La2Pt3InGe4 (P-4m2), neutral Ge vacancy (site 3 of 3), 30-atom cell by SG4 => density of states within about 0.4 eV of the Fermi level 0.419 states/eV per atom
iridium nickel silicide IrNiSi (F-43m, no. 216), gallium on the silicon site, 1 in 8 by DFT-LDA => density of states within about 0.4 eV of the Fermi level 0.482 states/eV per atom
Be12Pd (I4/mmm) by vdW-DF-cx => density of states within about 0.4 eV of the Fermi level 0.162 states/eV per atom
Ca2Pd4ZnSb3 (P-4m2), neutral Sb vacancy (4-fold site), 30-atom cell by AM05 => density of states within about 0.4 eV of the Fermi level 0.511 states/eV per atom
AuAg2 (I4/mmm), neutral Au vacancy, 27-atom cell by GGA-PBEsol => density of states within about 0.4 eV of the Fermi level 0.251 states/eV per atom
MoVS3Se, iodine on the sulfur site (site 2 of 3) in a sheet, 16.7% I by MGGAC => density of states within about 0.4 eV of the Fermi level 0.356 states/eV per atom
Nb3WS8 (Cm), V substituting for Nb (site 2 of 3), 1 in 9 by DFT-LDA => density of states within about 0.4 eV of the Fermi level 0.571 states/eV per atom, spin polarisation near the Fermi level -0.52 %, largest spin moment on one atom 0.420 μB
chromium titanium aluminum carbide (TiCr2AlC2) (P63/mmc, no. 194) by optPBE-vdW => density of states within about 0.4 eV of the Fermi level 0.698 states/eV per atom, spin polarisation near the Fermi level 22.60 %, largest spin moment on one atom 1.018 μB